Calculated properties

With GGA-PBEsol, we obtain for CrW$_3$C$_2$N$_2$ (P$\bar{6}$m2) (remark: doubtful: two programs disagree under PBEsol) an Im(ñ) at 589 nm of 3.346 and an Im(ñ) at 193 nm of 2.162.

With r²SCAN, we obtain for ordered Zr$_{0.5}$Ti$_{1.5}$CoPb (Pm) (remark: doubtful: two programs disagree under PBEsol) an Im(ñ) at 589 nm of 3.054.